Compound  Space group  Method  Energy of formation [eV/atom]
trigonal KNi2TeO6  P312  PBE  -1.1
trigonal Li2VO2 (lithium vanadium oxide)  P-3m1  r2SCAN+rVV10  -2.1
tetragonal Nb-Re-Au compound Nb2ReAu2  I4/mmm  r2SCAN  -0.2
Mn3Ni2Sb2  P-4m2  r2SCAN  -0.2
tetragonal Rb2Ba(O2)2  I-42d  r2SCAN  -1.5
cubic CdMn3O4 (cadmium manganese oxide)  Pm-3m  r2SCAN+U  -1.8
tetragonal RbTlSe2 (rubidium thallium selenide)  I-4m2  HSEsol  -0.7
TlLuSe2  P63/mmc  r2SCAN  -1.5